Simulation summary

We ran RPBE//r2SCAN+rVV10 on the reaction Cu(Me2amd)2* → Cu vacancy + Cu(Me2amd)2(g) (Me2amd = N,N'-dimethylacetamidinate) at a top Cu atom (originally bonded to 4 Cl) on CuCl2 (001) (1.67 nm² cell) (remark: not checked against measurements; a lower magnetic state may exist; a state is an ion pair, not a neutral adsorbed molecule; a state may be metastable; an electron also moves, which the equation doesn't show; its electronic state is in doubt) and found that its desorption energy of the etch product is 0.66 eV.
When P on Si's site next to Sn on Si's site in alpha-quartz SiO2 (space group P3221) (charge 0, spin 1/2, about C1 symmetry, nucleus: O with 1 Si at 1.60 Å and 1 Sn at 2.02 Å, 2.02 Å from the atom with the most spin) is calculated with r2SCAN on HSE06 geometries, the quadrupole coupling eQVzz/h of ¹⁷O is 3.88 MHz and the net spin on the atom (in its Voronoi cell) is 0.184 electrons.